Simulation summary

We ran scalar-relativistic r2SCAN on a pair of neutral Ne and La atoms in vacuum (lowest electronic state found, unrestricted calculation) and found that its ⟨S^2⟩ at 3 Å separation is 3.75.
We ran LAK on r2SCAN geometries on an O atom (bonded to 2 In and 3 Zn; 3.37 Å from the defect) at an O vacancy holding two H (charge +2; as one H on metal and a hydroxyl; the missing O was bonded to 2 In and 1 Zn; nearest metals Zn at 1.9 Å, In at 2.0 Å, In at 2.3 Å, In at 3.2 Å and In at 3.4 Å) in amorphous In-Zn-O with In:Zn = 1:1 (remark: such values missed their lab check; a learned potential made the glass) and found that its ¹⁷O quadrupolar coupling constant C_Q is 1.16 MHz.
When Ruddlesden-Popper Sr3Sn2O7 (stress-free, space group Cmc21, the ideal Ruddlesden-Popper cell's axes a ≤ b) is calculated with r2SCAN+rVV10 (remark: not checked against measurements), the mean octahedron–anion–octahedron bond angle is 160.7 ° and the largest deviation of α, β or γ from 90° is 0.3 °.
We ran RPBE on substitution of Si by Sb at the coincidence interface formed by the Si-terminated (111) surface of CoSi₂ and the (0001) surface of β-Si₃N₄ (areal solute density 1/0.49 nm⁻², commensurate 4:1 surface cells, θ = 0°, ε(Si₃N₄) = -1.2%, -1.2%) (remark: not checked against measurements; an idealized interface, with no sites tried inside the Si3N4) and found that its impurity segregation energy at the most favourable site with respect to a substitutional lattice site in bulk CoSi₂ (negative = exothermic) is -0.20 eV.
We ran r2SCAN-D4//ωB97X-D3(BJ) on the gas-phase dissociative ionization e⁻ + SnF4(SMe2) → SnF3(SMe2) + F⁺ + 2 e⁻ (remark: not checked against measurements) and found that its thermochemical threshold at 0 K is 22.14 eV.
We ran HSE06-D3(BJ)//r2SCAN+rVV10 on tetrakis(dimethylamido)molybdenum adsorbed on a-TiO₂ with an OH site density of 4.1 sites/nm² (1.46 nm² supercell) (remark: not checked against measurements; an electron probably moves on adsorption; one patch of a glass that a learned potential made) and found that its molecular adsorption energy (negative if bound) is -2.51 eV.
We ran DFT (PBEsol) on Ni on the Si site at the (011) twin boundary in MnP-type NiSi (solute concentration per unit boundary area: 1.51 nm⁻²) (remark: not checked against measurements; the solute's site lies off the boundary plane) and found that its segregation energy from the same sort of site in bulk NiSi (negative if bound) at the most stable site is 0.09 eV.
We ran DFT (PBEsol) on wurtzite Al0.67Sc0.33N with La on 8.33% of the cation sites ((0001) film at -3% biaxial strain, one quasi-random Al28Sc16La4N48 cell, lowest unconstrained path found for polarization reversal in 48 formula units) (remark: not checked against measurements) and found that its ΔEsw (switching barrier) is 53.2 meV per formula unit.